Calculated properties

## Mg3InN (space group Pm-3m)
r²SCAN results
ρ: 4.04 g/cm3
formation energy with respect to competing phases: 99 meV/atom
E_coh per atom: 2.89 eV per atom
density of states at the Fermi energy: 0.26 per eV per atom

## Sr2Sn (space group Pnma)
r2SCAN+rVV10 results
ρ: 4.33 g/cm3
formation energy with respect to competing phases: -68 meV/atom
E_coh per atom: 3.22 eV per atom
measured: density = 4.29 g/cm³ (NiSiTi type, X-ray diffraction)

## Hf2Mn3Ni (space group R-3m)
r²SCAN results
ρ: 10.39 g/cm3
formation energy with respect to competing phases: 13 meV/atom
E_coh per atom: 4.77 eV per atom
density of states at the Fermi energy: 0.66 per eV per atom

## Sr2GaSbO6 (space group C2/m)
r2SCAN+rVV10 results
ρ: 6.33 g/cm3
formation energy with respect to competing phases: -35 meV/atom
E_coh per atom: 5.20 eV per atom
measured: Sr2GaSbO6 (tetragonal, I4/m): density = 6.22 g/cm³

## SmHf2Rh3 (space group P4/mmm)
GGA-PBEsol results
ρ: 12.44 g/cm3
formation energy with respect to competing phases: 0 meV/atom
density of states at the Fermi energy: 0.87 per eV per atom

## TcFe8 (space group Fmmm)
r²SCAN results
ρ: 8.29 g/cm3
formation energy with respect to competing phases: 20 meV/atom
E_coh per atom: 4.82 eV per atom
density of states at the Fermi energy: 0.75 per eV per atom

## Pt9Ag17P (space group R3m), no spin
r²SCAN results
ρ: 13.47 g/cm3
E_coh per atom: 3.88 eV per atom
density of states at the Fermi energy: 0.43 per eV per atom

## Ba4Hf3S10 (space group I4/mmm)
r2SCAN+rVV10 results
ρ: 5.35 g/cm3
formation energy with respect to competing phases: 10 meV/atom
E_coh per atom: 5.71 eV per atom

## Hg15Cd16OsO16Se16 (space group P1)
r²SCAN results
ρ: 7.88 g/cm3
formation energy with respect to competing phases: 164 meV/atom
E_coh per atom: 2.45 eV per atom
density of states at the Fermi energy: 0.05 per eV per atom

## CaMnTi2O6 (space group P42mc)
r2SCAN+U results
ρ: 4.41 g/cm3
formation energy with respect to competing phases: 14 meV/atom

## vanadium disulfate (space group P1)
r2SCAN+U results
ρ: 2.82 g/cm3
formation energy with respect to competing phases: 18 meV/atom

## InAlN2 (space group Pmc21)
r²SCAN results
ρ: 5.52 g/cm3
formation energy with respect to competing phases: 39 meV/atom
E_coh per atom: 4.72 eV per atom

## ZrMoSi (space group Pnma)
r²SCAN results
ρ: 7.07 g/cm3
formation energy with respect to competing phases: -61 meV/atom
E_coh per atom: 6.09 eV per atom
density of states at the Fermi energy: 0.42 per eV per atom

## Ac3InSe6 (space group Cmc21)
r2SCAN+rVV10 results
ρ: 6.45 g/cm3
formation energy with respect to competing phases: 24 meV/atom
E_coh per atom: 4.99 eV per atom

## MgHgO2 (space group R-3m)
r2SCAN+rVV10 results
ρ: 8.12 g/cm3
formation energy with respect to competing phases: 1 meV/atom
E_coh per atom: 3.80 eV per atom

## CuMg2Nb2O8 (space group C2/c)
r²SCAN results
ρ: 4.95 g/cm3
formation energy with respect to competing phases: 68 meV/atom
E_coh per atom: 5.89 eV per atom